DFT results

Task: estimate the TM result for Rb2LuGaBrCl5 (space group P1).
Answer: electron effective mass 0.73 m_e

Task: estimate the MVS result for KZn4P2As (space group P4/mmm) (remark: doubtful).
Answer: electron effective mass 0.40 m_e

Task: estimate the r2SCAN result for LaGaTe2 (space group Pmc21).
Answer: electron effective mass 0.67 m_e

Q: What does rVV10 give for Au2In2Se3S (space group Pm)?
A: The electron effective mass is 0.33 m_e.

Task: estimate the r²SCAN+SOC result for Rb2BaSnI6 (space group R3).
Answer: electron effective mass 0.77 m_e

Task: estimate the TASK result for MgSnN2 (magnesium tin nitride) (space group I-42d).
Answer: electron effective mass 0.21 m_e

Task: estimate the HISS result for Be2CdPbSe4 (space group I-4).
Answer: electron effective mass 0.52 m_e

Task: estimate the r²SCAN+D3(BJ) result for Y3CuO6 (space group P2/m).
Answer: electron effective mass 1.53 m_e

Task: estimate the HSE06 result for Cd3Hg3S2Se4 (space group P3m1).
Answer: electron effective mass 0.07 m_e

Q: What does LDA give for KLiMgTe2 (space group I-4m2)?
A: The electron effective mass is 0.19 m_e.

Q: What does TASK give for BeCN2 (space group I-4m2)?
A: The electron effective mass is 0.69 m_e.

Q: What does HSE06 give for Sn3PbS3Se (space group Cm)?
A: The electron effective mass is 0.19 m_e.

Task: estimate the r2SCAN result for YCrF6 (space group R-3) (remark: doubtful).
Answer: electron effective mass 1.53 m_e

Task: estimate the MS-PBEl result for K2TlAsI6 (space group R3).
Answer: electron effective mass 0.36 m_e

Q: What does HSE06 give for Ga5AlSb5As (space group P3m1)?
A: The electron effective mass is 0.11 m_e.

Task: estimate the mTASK result for Ca2PbTe3 (space group P-3m1).
Answer: electron effective mass 0.37 m_e

Q: What does HSE06 give for SnGe3Si6 (space group I-4m2)?
A: The electron effective mass is 0.27 m_e.

Task: estimate the TASK result for Rb2BaThS4 (space group P2/m).
Answer: electron effective mass 1.19 m_e

Q: What does HSE06 give for Mg3ScGaO6 (space group R3m)?
A: The electron effective mass is 0.49 m_e.

Q: What does r2SCAN give for W3Te5O (space group Cm) (remark: doubtful)?
A: The electron effective mass is 0.74 m_e.

Task: estimate the vdW-DF3-opt1 result for BaSrBi2O2Se3 (space group Cm) (remark: doubtful).
Answer: electron effective mass 0.31 m_e

Q: What does PBEsol give for LiCaTeI (space group R3m)?
A: The electron effective mass is 0.32 m_e.

Task: estimate the r2SCAN result for KGaO2 (potassium metagallate) (space group P63/mmc).
Answer: electron effective mass 0.34 m_e

Q: What does optPBE-vdW give for SrSbPO6 (space group P312)?
A: The electron effective mass is 0.47 m_e.